With Quantum ESPRESSO (PBE, charged gate), we obtain for H|Ge1Si2|Cl at −1% strain with 20×10¹² holes per cm² a Stark shift of the gap of 76 meV and a capacitance-equivalent thickness of 1.67 nm.
With our DFT code (LDA, rigid bands), we obtain for H|Si6|H at −2% strain with 9×10¹² electrons per cm² a Stark shift of the gap of -71 meV and a capacitance-equivalent thickness of 1.87 nm.
Calculations on CN|Ge1Si1|H with 6×10¹² holes per cm² with our DFT code (LDA, rigid bands) yield a Stark shift of the gap of 31 meV.
With VASP (PBE, rigid bands), we obtain for p-type F–Si6–CH3 stretched by 1.5% at a 2D carrier density of 1.7×10¹³ cm⁻² a Stark shift of the gap of -49 meV.
With VASP (PBE, rigid bands), we obtain for H/Ge1Si1/Br under 1% compressive strain at an electron sheet density of 1.25×10¹³ cm⁻² a Stark shift of the gap of 44 meV and a capacitance-equivalent thickness of 1.66 nm.
Calculations on CN|Ge6|H at −1.7% strain with 25×10¹² electrons per cm² with VASP (PBE, rigid bands) yield a Stark shift of the gap of -34 meV and a capacitance-equivalent thickness of 1.86 nm.
Calculations on the H/Ge2Si1Ge3/H stack (2.5% compressive strain, 1.5e13 electrons/cm²) with r²SCAN yield a Stark shift of the gap of -115 meV.
Calculations on H|Ge1Si2|CN at +2.9% strain with 11.5×10¹² electrons per cm² with r²SCAN yield a Stark shift of the gap of 15 meV, a gate voltage of 1.65 V and a capacitance-equivalent thickness of 1.75 nm.
With our DFT code (LDA, rigid bands), we obtain for a 1% compressively strained H–Si5–H film with a sheet electron concentration of 1.5 × 10¹³ cm⁻² a Stark shift of the gap of -46 meV.
With our DFT code (LDA, rigid bands), we obtain for Br|Si5|CCH at +2.1% strain with 4×10¹² holes per cm² a Stark shift of the gap of -26 meV, a gate voltage of -1.35 V and a capacitance-equivalent thickness of 1.71 nm.
Calculations on H|Ge3|Br at −1.5% strain with 8×10¹² holes per cm² with our DFT code (LDA, rigid bands) yield a Stark shift of the gap of -55 meV.
Calculations on the H/Ge1Si1Ge3/H stack (2.5% compressive strain, 1.5e13 electrons/cm²) with our DFT code (LDA, rigid bands) yield a Stark shift of the gap of -113 meV.
Calculations on H|Si3|H at −0.7% strain with 6×10¹² electrons per cm² with VASP (PBE, rigid bands) yield a Stark shift of the gap of -14 meV, a gate voltage of 1.42 V and a capacitance-equivalent thickness of 1.80 nm.
Calculations on CH3|Ge1Si1|H at −1% strain with 25×10¹² electrons per cm² with VASP (PBE, rigid bands) yield a Stark shift of the gap of 66 meV, a gate voltage of 3.87 V and a capacitance-equivalent thickness of 1.60 nm.
With VASP (PBE, rigid bands), we obtain for the H–Ge6–H film strained by −1.5% at a sheet hole density of 8 × 10¹² cm⁻² a Stark shift of the gap of -31 meV.
Calculations on a 1% compressively strained H–Ge2Si1–H film with a sheet electron concentration of 1.5 × 10¹³ cm⁻² with our DFT code (LDA, rigid bands) yield a Stark shift of the gap of 26 meV, a gate voltage of 2.02 V and a capacitance-equivalent thickness of 1.68 nm.